LAK on r2SCAN geometries predicts that an O atom (bonded to 1 In and 2 Ga at 1.84 to 2.16 Å) in melt-quenched amorphous InGaZnO4 (quench rate 3 K/ps) (defect-free, quenched sample 6) (remark: such values missed their lab check; a learned potential made the glass) has an electric quadrupole coupling constant C_Q of the O-17 nucleus of 5.56 MHz. LAK on r2SCAN geometries gives an O atom (bonded to 2 In and 1 Ga; to 3 In and 1 Ga without the defect; 3.40 Å from the defect) at an O vacancy with one H 6.8 Å away (charge +1; as H on metal; the missing O was bonded to 2 In, 1 Ga and 1 Zn; the metals nearest to the vacant site are Zn at 1.9 Å, In at 1.9 Å, Ga at 2.3 Å, In at 2.5 Å and In at 3.4 Å) in amorphous In-Ga-Zn oxide (In:Ga:Zn = 3:2:1) (remark: such values missed their lab check; a learned potential made the glass; includes a lasting rearrangement of the glass) an electric quadrupole coupling constant C_Q of the O-17 nucleus of 4.41 MHz. r2SCAN meta-GGA gives an O atom (bonded to 1 Ga and 2 Zn; 2.60 Å from the defect) at interstitial H (charge +1; as a hydroxyl; nearest metals In at 2.5 Å, In at 2.7 Å, In at 2.8 Å, Zn at 2.9 Å and Zn at 3.1 Å) in amorphous multicomponent oxide with In, Ga and Zn cations in a mole ratio of 2:1:3 (remark: such values missed their lab check; a learned potential made the glass) an electric quadrupole coupling constant C_Q of the O-17 nucleus of 4.22 MHz and an EFG asymmetry parameter η of 0.25. LAK on r2SCAN geometries predicts that an O atom (bonded to 1 Ga and 2 Zn at 1.80 to 1.95 Å) in amorphous Ga-Zn oxide (Ga:Zn = 1:2) (defect-free, quenched sample 4) (remark: such values missed their lab check; a learned potential made the glass) has an electric quadrupole coupling constant C_Q of the O-17 nucleus of 4.54 MHz. LAK on r2SCAN geometries predicts that an O atom (bonded to 1 In and 2 Ga at 1.80 to 2.39 Å) in a-In-Ga-O (cation ratio In:Ga = 1:2) (defect-free, quenched sample 6) (remark: such values missed their lab check; a learned potential made the glass) has an electric quadrupole coupling constant C_Q of the O-17 nucleus of 4.65 MHz. r2SCAN with semicore states gives an O atom (bonded to 3 Zn at 1.86 to 1.90 Å) in a-Ga-Zn-O (cation ratio Ga:Zn = 2:1) (defect-free, quenched sample 3) (remark: such values missed their lab check; a learned potential made the glass) an electric quadrupole coupling constant C_Q of the O-17 nucleus of 5.51 MHz. LAK on r2SCAN geometries gives an O atom (bonded to 1 In and 2 Ga; 3.98 Å from the defect) at interstitial H (charge -1; as H on metal; nearest metals Ga at 1.6 Å, In at 2.1 Å, Ga at 3.0 Å, Ga at 3.1 Å and Ga at 3.4 Å) in a-In-Ga-O (cation ratio In:Ga = 2:1) (remark: such values missed their lab check; a learned potential made the glass; usually not the lowest form at this charge) an electric quadrupole coupling constant C_Q of the O-17 nucleus of 4.49 MHz. r2SCAN meta-GGA predicts that an O atom (bonded to 1 Ga and 2 Zn; 2.86 Å from the defect) at an O vacancy holding one H (charge +1; as H on metal; the missing O was bonded to 1 Ga and 2 Zn; nearest metals Zn at 1.8 Å, Ga at 1.8 Å, Ga at 2.8 Å, Zn at 2.9 Å and Zn at 3.4 Å) in amorphous In-Ga-Zn oxide (In:Ga:Zn = 1:3:6) (remark: such values missed their lab check; a learned potential made the glass) has an electric quadrupole coupling constant C_Q of the O-17 nucleus of -3.53 MHz and an EFG asymmetry parameter η of 0.71.